Computed values

| formula | symmetry | system | method | energy of substitution [eV] |
|---|---|---|---|---|
| orthorhombic Ti2HfCN2 | Imm2 | Pb at the Ti position (Pb_Ti) (site 2 of 2), substituted fraction x = 1/10 | PBEsol | 8.25 |